[LDA] Ca2Ga3Ge [Cm]: formation energy per atom = -0.55 eV atom⁻¹
[PBEsol] CuGaCl4 [I-4]: formation energy per atom = -0.95 eV atom⁻¹
[r2SCAN+SOC] TaWC [Cm]: formation energy per atom = -0.40 eV atom⁻¹
[MACE-MPA-0 (machine-learned potential)] Mg6CdZnS8 [P4/mmm]: formation energy per atom = -1.19 eV atom⁻¹